{"formula": "LiAuF4", "sg": "C2/c", "xc": "HSE06 hybrid DFT", "calculated min. direct gap [eV]": 4.35, "calculated band gap with SOC [eV]": 4.29, "calculated Eg^dir (with SOC) [eV]": 4.29}
{"formula": "cubic CuSn₂", "sg": "#225", "xc": "r2SCAN meta-GGA", "single-crystal elastic constant C11 [GPa]": 114, "single-crystal elastic constant C12 [GPa]": 51.5, "single-crystal elastic constant C44 [GPa]": 6.1}
{"formula": "orthorhombic SrCaPdCu", "sg": "#38", "xc": "r2SCAN meta-GGA", "interband ε2 at 0.5 eV": 25, "interband ε2 at 0.75 eV": 20, "interband ε2 at 1 eV": 23, "interband ε2 at 1.25 eV": 18, "interband ε2 at 1.5 eV": 16, "interband ε2 at 2 eV": 13}
{"formula": "monoclinic InSAt", "sg": "#14", "xc": "r2SCAN+rVV10", "magnitude of e²qQ/h at the S site [MHz]": 11.8, "highest zero-field quadrupole resonance frequency of the S nuclei [MHz]": 6.22, "EFG tensor eigenvalue Vzz for At [×10²¹ V/m²]": 136, "EFG asymmetry (At)": 0.07}